Simulation summary

Q: What does r2SCAN+rVV10 give for C8H14N2O9Sr (C2/c)?
A: The elastic constant (C44) is 5.3 GPa, the elastic constant (C55) is 3.0 GPa, the elastic constant (C66) is 15.8 GPa, the elastic constant (C15) is 2.6 GPa, the elastic constant (C25) is 3.4 GPa and the elastic constant (C35) is 1.5 GPa.

Task: estimate the DFT-r2SCAN result for AsORuSm (P4/nmm).
Answer: elastic constant (C11) 214 GPa, elastic constant (C12) 99.7 GPa, elastic constant (C13) 76.9 GPa, elastic constant (C33) 126 GPa, elastic constant (C44) 41.4 GPa and elastic constant (C66) 97.2 GPa

Task: estimate the DFT-r2SCAN result for B₃Ca₄GdO₁₀ (Cm).
Answer: elastic constant (C11) 174 GPa, elastic constant (C12) 69.5 GPa, elastic constant (C13) 84.5 GPa, elastic constant (C22) 179 GPa, elastic constant (C23) 70.8 GPa and elastic constant (C33) 167 GPa

Task: estimate the DFT-r2SCAN result for Ge₃La₂Rh₄Zr (P4̄m2).
Answer: elastic constant (C11) 195 GPa, elastic constant (C12) 103 GPa, elastic constant (C13) 110 GPa, elastic constant (C33) 185 GPa, elastic constant (C44) 35.5 GPa and elastic constant (C66) 68.5 GPa

Task: estimate the DFT-r2SCAN result for CuTe₂V (P2₁/m).
Answer: elastic constant (C44) 35.5 GPa, elastic constant (C55) 35.4 GPa, elastic constant (C66) 33.2 GPa, elastic constant (C15) 10.3 GPa, elastic constant (C25) 2.1 GPa and elastic constant (C35) 5.4 GPa

Q: What does DFT-r2SCAN give for Ba5Zn (C2/m)?
A: The elastic constant (C44) is 7.0 GPa, the elastic constant (C55) is 6.3 GPa, the elastic constant (C66) is 5.7 GPa, the elastic constant (C15) is 0.6 GPa, the elastic constant (C25) is -2.0 GPa and the elastic constant (C35) is 0.0 GPa.

Q: What does DFT-r2SCAN give for Au8Zn (Immm)?
A: The elastic constant (C11) is 161 GPa, the elastic constant (C12) is 145 GPa, the elastic constant (C13) is 147 GPa, the elastic constant (C22) is 173 GPa, the elastic constant (C23) is 135 GPa and the elastic constant (C33) is 167 GPa.

Q: What does DFT-r2SCAN give for As₂CoHf₃Ti₃ (P6̄2m)?
A: The elastic constant (C11) is 257 GPa, the elastic constant (C12) is 93.8 GPa, the elastic constant (C13) is 113 GPa, the elastic constant (C33) is 212 GPa and the elastic constant (C44) is 113 GPa.